rev-vdW-DF2 predicts that *NH$_{3}$ → *NH$_{2}$ + *H on CH$_{2}$CHCH$_{2}$*-precovered Ir(111), 2.9 CH$_{2}$CHCH$_{2}$* nm⁻² (supercell area of 1.03 nm²) has a breaking N-H bond distance at the TS of 1.59 angstrom, a transition-state imaginary-mode wavenumber with immobile slab atoms, sign dropped of 900 cm⁻¹, a Bader charge on the adsorbate in the transition state (net) of -0.13 e and a ZPE difference between transition state and initial state of -0.22 eV.

rev-vdW-DF2 predicts that the elementary step HN(CH$_{3}$)$_{2}$* → N(CH$_{3}$)$_{2}$* + H* on the Al/Cu-terminated θ-CuAl$_{2}$(101) surface has a breaking N-H bond distance at the TS of 1.60 angstrom, a transition-state imaginary-mode wavenumber with immobile slab atoms, sign dropped of 810 cm⁻¹, a Bader charge on the adsorbate in the transition state (net) of -0.59 e and a ZPE difference between transition state and initial state of -0.25 eV.

rev-vdW-DF2 gives CHNH$_{2}$(a) → CHNH(a) + H(a) on the Si-terminated (110) face of Mo$_{5}$Si$_{3}$ a breaking N-H bond distance at the TS of 1.55 angstrom, a transition-state imaginary-mode wavenumber with immobile slab atoms, sign dropped of 1073 cm⁻¹, a Bader charge on the adsorbate in the transition state (net) of -0.86 e and a ZPE difference between transition state and initial state of -0.24 eV.

rev-vdW-DF2 predicts that NH$_{3}$* → NH$_{2}$* + H* on Ru(10-15) with 1.2 chd per nm² (1.69 nm² cell, chd: 1,3-cyclohexadiene) has a breaking N-H bond distance at the TS of 1.41 angstrom, a transition-state imaginary-mode wavenumber with immobile slab atoms, sign dropped of 1171 cm⁻¹, a Bader charge on the adsorbate in the transition state (net) of -0.15 e and a ZPE difference between transition state and initial state of -0.17 eV.